Simulation summary

Ca2Zn3 (Cmcm)
functional: DFT-r2SCAN
interband ε2 (0.5 eV): 70
interband ε2 (0.75 eV): 33
interband ε2 (1 eV): 27
interband ε2 (1.25 eV): 25
interband ε2 (1.5 eV): 18
interband ε2 (2 eV): 7.4

RhCuAl2 (P4/mmm)
functional: DFT-r2SCAN
interband ε2 (0.5 eV): 52
interband ε2 (0.75 eV): 33
interband ε2 (1 eV): 25
interband ε2 (1.25 eV): 13
interband ε2 (1.5 eV): 9.5
interband ε2 (2 eV): 4.5

Y6PtAg5 (Cmmm)
functional: DFT-r2SCAN
interband ε2 (0.5 eV): 70
interband ε2 (0.75 eV): 48
interband ε2 (1 eV): 22
interband ε2 (1.25 eV): 12
interband ε2 (1.5 eV): 6.9
interband ε2 (2 eV): 5.9

BaAu3Zn2 (Cmcm)
functional: DFT-r2SCAN
interband ε2 (3 eV): 8.8
interband ε2 (5 eV): 5.3